HfLuRb2O3N (Pnma) was studied in HSE06, where its calculated bandgap energy equals 3.70 eV.
Within r2SCAN, GdGaO3 (Pnma) is found to have a calculated bandgap energy of 4.57 eV.
Al7Ga6MoSb6As7N (R3) was studied in HSE06, where its calculated bandgap energy equals 0.77 eV.
Ta24BeBa5O66 (P1) was studied in HSE06, where its calculated bandgap energy equals 4.92 eV.
Within HSE06, Sr3LaTa3O13 (P1) is found to have a calculated bandgap energy of 4.77 eV.
LiC6H4O3N·H2O (P2_1/c) was studied in r2SCAN+D4, where its calculated bandgap energy equals 3.02 eV.
Ga2ZnIr3 (P-3m1) was studied in revTPSS, where its calculated bandgap energy equals 0.00 eV.
Within HSE06, AlVFe2 (R3m) is found to have a calculated bandgap energy of 0.84 eV.